Q: What does TM give for SrAuPtSi2 (space group #119)?
A: The formation energy is -0.6 eV/atom.

Task: estimate the r²SCAN+D3(BJ) result for SrCa2Te3 (space group Immm).
Answer: theoretical band gap 2.0 eV

Task: estimate the r2SCAN result for ordered Si0.5Ge0.5O2 (space group #1) (biaxial ε_∥ = +1%, (100) plane).
Answer: energy relative to the unstrained cell 0.707 meV/atom and mean in-plane stress, positive in tension 0.801 GPa

Q: What does PBEsol give for SnGe4Si (space group #44) (pressure: 3 GPa) (remark: without LO-TO splitting)?
A: The highest zone-center phonon is 380 cm-1.

Task: estimate the r2SCAN result for Hf2TaC3 (space group I4/mmm).
Answer: resistivity from phonons at 300 K (in the basal plane) 18.55 μΩ cm, resistivity from phonons at 300 K (along c) 13.58 μΩ cm, electron-phonon coupling constant λ 0.498 and electrons' mean free path at 300 K 8.771 nm

Task: estimate the rVV10 result for Br (space group P21/c).
Answer: lowest optical phonon at the zone centre (negative if imaginary) -25.70 cm⁻¹

Q: What does SevenNet-0 (machine-learned potential) give for ordered Ga0.5Al0.5BSb2 (space group #8)?
A: The lowest optical phonon at the zone centre (negative if imaginary) is 56.31 cm⁻¹.

Q: What does HISS give for Ca2As2O7 (calcium pyroarsenate) (space group #12) (with the lattice vectors of Ca2Ta2O7)?
A: The theoretical band gap is 6.0 eV.

Q: What does PBEsol give for TiCd2Sn (space group #123)?
A: The elastic constant C13 is 63.67 GPa, the elastic constant C33 is 125.5 GPa, the elastic constant C44 is 44.54 GPa, the Drude plasma energy (mean over directions) is 4.340 eV, the Drude plasma energy (in the basal plane) is 4.491 eV and the Drude plasma energy (along c) is 4.021 eV.

Task: estimate the HISS result for ordered Ta0.5Nb1.5Ni (space group #38) (biaxial ε_∥ = -2.4%, (100) plane).
Answer: theoretical band gap 0.0 eV

Task: estimate the r2SCAN result for SrMn2Bi2 (space group #164) (remark: not the ground state; without LO-TO splitting).
Answer: highest zone-center phonon 165 cm-1

Q: What does LDA give for NiAs-type PtSn (+1.6% biaxial strain in (11-20), no Poisson relaxation)?
A: The density of states within about 0.2 eV of the Fermi level is 0.408 states/eV per atom and the mean Fermi velocity is 8.916 10⁵ m/s.

Task: estimate the r2SCAN result for Rb2TlPO4 (space group #44).
Answer: density 5.159 g/cm³, mean distance to the nearest neighbour 1.974 Å, lattice constant a 5.824 Å, lattice constant b 8.322 Å, lattice constant c 6.246 Å and mean distance from the Rb site to its 7 nearest neighbours 2.982 Å

Q: What does PBEsol give for ordered Cs1.5Rb0.5CuAs0.5P0.5 (space group #6)?
A: The theoretical band gap is 0.8 eV.

Task: estimate the r²SCAN+SOC result for Ti5Pb (space group #65).
Answer: volume 18 Å³/atom

Task: estimate the HSE06 result for Hf2Ir (space group #140).
Answer: theoretical band gap 0.0 eV

Task: estimate the r2SCAN result for Si3P4 (space group #176).
Answer: density 2.297 g/cm³, mean distance to the nearest neighbour 2.231 Å, lattice constant a 9.768 Å, lattice constant c 3.643 Å and mean distance from the P site to its 3 nearest neighbours 2.233 Å

Q: What does r²SCAN+D3(BJ)-ATM give for Bi2Si2O7 (space group #12)?
A: The volume is 14 Å³/atom.

Q: What does PBEsol give for WGeSi (space group I4mm)?
A: The formation energy is -0.2 eV/atom.

Q: What does HSE06 give for WNi3In2 (space group P4/mmm)?
A: The elastic constant C33 is 202.7 GPa, the elastic constant C44 is 92.87 GPa, the Poisson's ratio (Hill average) is 0.338, the longitudinal speed of sound in a polycrystal is 4.662 km/s, the transverse speed of sound in a polycrystal is 2.309 km/s and the elastic Debye temperature is 317.7 K.

Task: estimate the PBEsol result for Sc2SbTe (space group #166).
Answer: resistivity at 300 K 24 μΩ cm

Task: estimate the PBEsol result for Cu2InO4 (space group #88).
Answer: magnetic moment 0.0 μB/atom

Q: What does r²SCAN+D3(BJ) give for Ag2HgSnS4 (space group #121)?
A: The volume is 24 Å³/atom.

Task: estimate the BEEF-vdW result for HfSn2PtS8 (space group #12) (biaxial ε_∥ = -3%, (100) plane).
Answer: energy relative to the unstrained cell 9.787 meV/atom and mean in-plane stress, positive in tension -2.337 GPa